Simulation summary

wurtzite aluminum nitride, complex formed by a N self-interstitial and Si substituting for Al, charge +1, spin 1/2, about Cs symmetry, nucleus: N with 1 N at 1.35 Å, 1 Si at 1.70 Å and 3 Al at 2.17 to 2.24 Å, part of the defect and with the most spin by r2SCAN on HSE06 geometries (remark: in a test radical the isotropic part was over 25% off the all-electron value) → ¹⁴N Fermi contact hyperfine constant 28.7 MHz, axial part b of the ¹⁴N hyperfine interaction (A∥ = a_iso + 2b) 25.5 MHz
wurtzite gallium nitride, complex formed by In substituting for Ga and B substituting for Ga, charge +1, spin 1/2, about C1 symmetry, nucleus: N with 3 Ga at 1.93 Å, with the most spin by PBEsol on HSE06 geometries → ¹⁴N Fermi contact hyperfine constant 19.6 MHz, axial part b of the ¹⁴N hyperfine interaction (A∥ = a_iso + 2b) 27.4 MHz, ¹⁴N quadrupole coupling constant e²qQ/h 2.76 MHz, integrated spin magnetization in the atom's Voronoi volume 0.601 electrons